Simulation summary

| Formula | Method | Remark | Result |
|---|---|---|---|
| film of tetragonal PtS(101) on chalcopyrite CuBS2(110) | r2SCAN+rVV10 | - | work of separation per unit area 0.519 J/m²; shortest interatomic distance across the interface 2.03 Å; dipole-induced potential shift at the interface 0.361 eV |
| film of hexagonal MnSb(10-10) on tetragonal CuAlS2(101) | r2SCAN+rVV10 | this method failed a lab check: work of separation | work of separation per unit area 0.633 J/m² |
| film of tetragonal Pt3Ge(211) on orthorhombic Na2PtO2(011) | r2SCAN+rVV10 | this method failed a lab check: work of separation | work of separation per unit area 1.12 J/m² |
| film of hexagonal Cr2AlC(0001) on cubic Pd16S7(110) | r2SCAN+rVV10 | - | work of separation per unit area 3.95 J/m²; shortest interatomic distance across the interface 2.22 Å; Φ(Cr2AlC) − Φ(Pd16S7) -0.743 eV |
| film of cubic Ti2C(100) on cubic TiRu(100) | r2SCAN+rVV10 | - | work of separation per unit area 5.72 J/m²; shortest interatomic distance across the interface 2.02 Å; Φ(Ti2C) − Φ(TiRu) -0.131 eV |
| F-43m BAs(100) on Fm-3m YN(100), fit 2 | r2SCAN+rVV10 | - | work of separation per unit area 2.09 J/m²; shortest interatomic distance across the interface 1.42 Å; dipole-induced potential shift at the interface 2.04 eV |
| Pm-3m CoAl(110) on R-3m KSmS2(0001), fit 2 | r2SCAN+rVV10 | this method failed a lab check: work of separation | work of separation per unit area 0.346 J/m² |
| film of triclinic HfZrO4(110) [baddeleyite (110)] on TiO2(100) (P42/mnm) | r2SCAN+rVV10 | - | work of separation per unit area 1.18 J/m²; shortest interatomic distance across the interface 1.85 Å; dipole-induced potential shift at the interface -1.46 eV |